First-principles data

LAK on r²SCAN geometries predicts that an O atom (bonded to 3 In; 1.68 Å from the defect) at interstitial H (charge -1; as a hydroxyl; nearest metals In at 2.6 Å, In at 2.6 Å, In at 2.8 Å, In at 2.9 Å and In at 3.0 Å) in a-In2O3 (remark: such values missed their lab check; a learned potential made the glass; it may ionize in a larger cell; metals trap two of the electrons, and in HSE06 such forms are almost never as stable as charge +1; includes a lasting rearrangement of the glass) has a ¹⁷O quadrupole coupling constant (C_Q) of 4.59 MHz.

DFT-PBEsol predicts that the solute Cu on the (110) surface of Mo [Im-3m] (unreconstructed, with the step along [1-11], on the vicinal (5 4 -1) surface with terraces 11.5 Å wide, one Cu per 8.1 Å of step, with Cu in place of a top-layer Mo atom in the terrace's middle) (remark: converged only to about 0.04 eV) has a work function change relative to the clean surface of -0.01 eV.

DFT-r2SCAN predicts that an O atom (bonded to 1 In, 1 Ga and 1 Zn; 1.78 Å from the defect) at interstitial H (charge +1; as a hydroxyl; nearest metals Zn at 2.3 Å, Ga at 2.4 Å, Zn at 2.8 Å, In at 3.0 Å and Ga at 3.1 Å) in a-InGaZnO4 (remark: such values missed their lab check; a learned potential made the glass; the structure isn't a minimum in HSE06; includes a lasting rearrangement of the glass) has a ¹⁷O quadrupole coupling constant (C_Q) of 3.02 MHz and an EFG tensor asymmetry of 0.09.

RPBE//rev-vdW-DF2 gives adsorbed SiHI3 on the silicon-terminated (210) surface of TiSi (indexed with b < c < a) (remark: the same calculation in rev-vdW-DF2 missed its lab check on binding energies; an adsorbate has partly split; some starts fell apart, so it may be short-lived) a harmonic free energy of adsorption at 10 Pa and 200 °C of 0.82 eV, a harmonic free energy of adsorption at 10 Pa and 300 °C of 1.08 eV and a harmonic free energy of adsorption at 10 Pa and 400 °C of 1.34 eV.

r²SCAN + Boltzmann transport with a constant mean free path predicts that YCuIn [P-62m] (r2SCAN structure) (remark: this method missed its lab check; so anisotropic that a polycrystal's value can lie far from the mean) has a low-field ordinary Hall constant at 295 K for a field applied along the a direction (positive if hole-like) of 1.95 ×10⁻¹⁰ m³/C, a RH (ordinary, B → 0, B ∥ c, T = 295 K, negative if electron-like) of 16.8 ×10⁻¹⁰ m³/C and an ordinary Hall effect (OHE) coefficient averaged over orientations at 295 K (weak field, negative for electrons) of 6.90 ×10⁻¹⁰ m³/C.

r²SCAN+rVV10 predicts that monolayer BN on a polar monolayer of CuBiP2Se6 (√7×√7 on 1×1 cells, rotated by 19°, the polar layer strained to fit, the polar layer's dipole away from BN, which lies on its side without the Cu) (remark: not checked against measurements) has a valence band maximum relative to the vacuum above (at 0.50 of the way from Γ to M in the supercell's folded zone) of -5.874 eV, a share of the VBM partial charge density in layer 1 from the bottom of 99 %, a share of the VBM partial charge density in layer 2 from the bottom of 1 %, a lowest conduction band energy (at Γ of the folded supercell zone) minus the top vacuum energy of -4.235 eV, a fraction of the CBM probability density in layer 1 from the bottom of 100 % and a fraction of the CBM probability density in layer 2 from the bottom of 0.00 %.

transition-state theory on rev-vdW-DF2//r²SCAN+rVV10 (no better than guessing on published processes) gives the initial uptake of Hf(NO3)4 with no inhibitor on uncovered W(110) vs. NH2/NH-terminated amorphous Si3N4 (4.3 and 4.3 per nm² respectively) (partial pressure of the precursor: 10 Pa) (remark: this method missed its lab check on sticking probabilities; first steps on ideal surfaces, not a film's selectivity; one patch of a glass that a learned potential made; the slab has a lower form; this approach missed its lab check on selectivity; uptake on Si3N4 may be too high; uptake on W(110) may be too high) a decadic logarithm of the uptake rate ratio r(W(110))/r(Si3N4) at 250 °C of 2.7 and a decadic logarithm of the uptake rate ratio r(W(110))/r(Si3N4) at 350 °C of 3.4.

DFT-PBEsol gives NaCl-type AlN with 16.7% Mg and 8.33% V substitution on the cation sublattice (fully relaxed Al36Mg8V4N48 supercell, one special quasi-random structure) (remark: not checked against measurements) an a lattice parameter of 4.101 Å.